DFT results

r2SCAN run on orthorhombic InScYN3 (Imm2), (001) biaxial strain, ε = -0.5% finished: strain energy = 0.867 meV/atom, mean in-plane normal stress in the tension-positive convention = -2.005 GPa
SevenNet-0 (machine-learned potential) run on hexagonal ZrHf5O6 (P-6), strained +4.5% in shear between [1-100] and [0001] finished: strain energy = 7.234 meV/atom, shearing stress = 4.087 GPa
PET-MAD-S 1.6 (machine-learned potential) run on monoclinic GaIn2AsPSb (Cm), strained +1.12% in shear between [100] and [010] finished: strain energy = 0.213 meV/atom, shearing stress = 0.237 GPa
vdW-DF3-opt2 run on InGa3As4 (Pmm2), +1% biaxial strain in the (010) plane, other dimensions held finished: strain energy = 2.168 meV/atom, mean in-plane normal stress in the tension-positive convention = 1.399 GPa
PBEsol run on tetragonal Zn3BeTe4 (P-4m2), (100) biaxial strain, ε = -1.2% finished: strain energy = 2.507 meV/atom, mean in-plane normal stress in the tension-positive convention = -1.279 GPa
PBEsol run on half-Heusler TiPtGe (F-43m), -0.8% biaxial strain in the (001) plane finished: strain energy = 1.487 meV/atom, mean in-plane normal stress in the tension-positive convention = -1.528 GPa
SevenNet-l3i5 (machine-learned potential) run on orthorhombic Pt3TiZr2GeSi2 (Imm2), strained +2.25% in shear between [010] and [001] finished: strain energy = 1.167 meV/atom, shearing stress = 0.874 GPa
PET-OMat-S (machine-learned potential) run on BeZn4S3Te2 (R3m), +2% biaxial strain in the (10-10) plane, other dimensions held finished: strain energy = 7.344 meV/atom, mean in-plane normal stress in the tension-positive convention = 2.476 GPa
rigid-ion Morse (force field) run on monoclinic Ca5SrO6 (C2/m), ε_biax = -1.5% in the (001) plane, all other strains zero finished: strain energy = 5.133 meV/atom, mean in-plane normal stress in the tension-positive convention = -4.021 GPa
PBEsol run on TaPtAl (F-43m), -3.6% uniaxial strain along [110] finished: strain energy = 16.61 meV/atom, uniaxial stress (+ tensile, − compressive) = -7.739 GPa
PBEsol run on LiInTe2 (P-3m1), -0.75% uniaxial strain along [11-20] finished: strain energy = 0.244 meV/atom, uniaxial stress (+ tensile, − compressive) = -0.403 GPa
PBEsol run on trigonal Al6PAs2Sb3 (P3m1), (0001) biaxial strain, ε = +1.5% finished: strain energy = 4.644 meV/atom, mean in-plane normal stress in the tension-positive convention = 1.930 GPa
r²SCAN+D3(BJ) run on KClF6 (R-3), +2.25% uniaxial strain along [11-20] finished: strain energy = 0.682 meV/atom, uniaxial stress (+ tensile, − compressive) = 0.687 GPa
PBEsol run on orthorhombic ordered BeTe0.75Se0.25 (Amm2), ε_biax = +3% in the (010) plane, all other strains zero finished: strain energy = 15.93 meV/atom, mean in-plane normal stress in the tension-positive convention = 3.691 GPa
PBEsol run on orthorhombic ordered Ga0.8Al0.2P0.8As0.2 (Imm2), (010) biaxial strain, ε = -0.8% finished: strain energy = 1.465 meV/atom, mean in-plane normal stress in the tension-positive convention = -1.429 GPa
HSE06 run on rhombohedral ordered Cd0.8Hg0.2S0.6Te0.4 (R3m), strained +4.5% in shear between [11-20] and [1-100] finished: strain energy = 3.872 meV/atom, shearing stress = 0.912 GPa
CHGNet 0.3.0 (machine-learned potential) run on cubic CoMn2Ge (F-43m), uniaxial strain ∥ [001]: -1.5% finished: strain energy = 0.219 meV/atom, uniaxial stress (+ tensile, − compressive) = -0.467 GPa
PBEsol run on tetragonal Al2GaN3 (I4/mmm), (001) biaxial strain, ε = -1.6% finished: strain energy = 6.841 meV/atom, mean in-plane normal stress in the tension-positive convention = -8.110 GPa
PET-OMat-S+D3(BJ) (machine-learned potential) run on tetragonal HgAg2GeTe4 (I-42m), ε_biax = +1.5% in the (100) plane, all other strains zero finished: strain energy = 4.007 meV/atom, mean in-plane normal stress in the tension-positive convention = 1.290 GPa
PET-OMat-S (machine-learned potential) run on Sn3Pb3Si2 (P3m1), +1% biaxial strain in the (0001) plane finished: strain energy = 1.340 meV/atom, mean in-plane normal stress in the tension-positive convention = 0.638 GPa
PET-OMAD-S (machine-learned potential) run on cubic W3FeV4 (Im-3m), strained +1.8% in shear between [110] and [001] finished: strain energy = 1.006 meV/atom, shearing stress = 1.332 GPa
PBEsol run on cubic RbCs2AsF6 (Fm-3m), +1.6% [110] uniaxial strain, lateral dimensions fixed finished: strain energy = 0.739 meV/atom, uniaxial stress (+ tensile, − compressive) = 0.690 GPa
SevenNet-0 (machine-learned potential) run on tetragonal Ru2LaGeP (I4mm), (001) biaxial strain, ε = +1% finished: strain energy = 2.226 meV/atom, mean in-plane normal stress in the tension-positive convention = 1.907 GPa
PET-OMAD-S (machine-learned potential) run on tetragonal Si5C3Ge2 (I-4m2), (001) biaxial strain, ε = +1.6% finished: strain energy = 2.829 meV/atom, mean in-plane normal stress in the tension-positive convention = 2.166 GPa
r2SCAN run on tetragonal Sr4Sb2O (I4mm), uniaxial strain ∥ [001]: +1% finished: strain energy = 0.406 meV/atom, uniaxial stress (+ tensile, − compressive) = 0.435 GPa
PET-OMat-S+D3(BJ) (machine-learned potential) run on CaSn2Se3 (Immm), +2.25% shear strain between [001] and [010] finished: strain energy = 0.574 meV/atom, shearing stress = 0.311 GPa
MACE-MPA-0 (machine-learned potential) run on MgZn7O8 (P3m1), +3% biaxial strain in the (0001) plane finished: strain energy = 13.54 meV/atom, mean in-plane normal stress in the tension-positive convention = 5.586 GPa
CHGNet 0.3.0 (machine-learned potential) run on orthorhombic Al4AuPt5Ca2 (Cmmm), uniaxial strain ∥ [001]: +0.75% finished: strain energy = 0.362 meV/atom, uniaxial stress (+ tensile, − compressive) = 0.793 GPa
PET-OMAD-S+D3(BJ) (machine-learned potential) run on Rb2NaInI4 (P2/m), -0.75% biaxial strain in the (100) plane finished: strain energy = 0.191 meV/atom, mean in-plane normal stress in the tension-positive convention = -0.106 GPa
PBEsol run on orthorhombic ordered Al0.5Ga0.5Sb0.25As0.75 (Pmm2), (001) biaxial strain, ε = +1.5% finished: strain energy = 3.349 meV/atom, mean in-plane normal stress in the tension-positive convention = 1.452 GPa
r²SCAN+D3(BJ)-ATM run on double perovskite WCa3O6, (100) biaxial strain, ε = -1.2% finished: strain energy = 2.930 meV/atom, mean in-plane normal stress in the tension-positive convention = -3.088 GPa
modified Tersoff (force field) run on Si-III, uniaxial strain ∥ [001]: +3% finished: strain energy = 2.188 meV/atom, uniaxial stress (+ tensile, − compressive) = 1.347 GPa